According to r2SCAN's bands fitted to HSE06's (with spin-orbit coupling), MgGeSb₂ (space group No. 122) (temperature: 900, bands: hse06, carriers: electrons, doping: 19) has a band gap of the bands used, in HSE06 with spin-orbit coupling of 0.87 eV.
At the r2SCAN's bands fitted to HSE06's (with spin-orbit coupling) level, Cu₂SiTe₂Se (space group No. 36) shows a band gap of the bands used, in HSE06 with spin-orbit coupling of 0.94 eV.
According to r2SCAN's bands fitted to HSE06's (with spin-orbit coupling), Ag₂ZnSiTe₄ (space group No. 121) (temperature: 600, bands: hse06, carriers: holes, doping: 19) has a band gap of the bands used, in HSE06 with spin-orbit coupling of 0.72 eV.
At the r2SCAN's bands fitted to HSE06's (with spin-orbit coupling) level, CaLa₂C₆ (space group No. 14) (temperature: 900, bands: hse06, carriers: electrons, doping: 19) shows a band gap of the bands used, in HSE06 with spin-orbit coupling of 2.21 eV.
At the r2SCAN's bands fitted to HSE06's (with spin-orbit coupling) level, TlInSe2 (space group R3m) (temperature: 300, bands: hse06, carriers: electrons, doping: 19) shows a band gap of the bands used, in HSE06 with spin-orbit coupling of 0.73 eV.
At the r2SCAN's bands fitted to HSE06's (with spin-orbit coupling) level, scheelite-type RbTcO₄ (space group No. 88) (temperature: 900, bands: hse06, carriers: electrons, doping: 19) shows a band gap of the bands used, in HSE06 with spin-orbit coupling of 4.93 eV.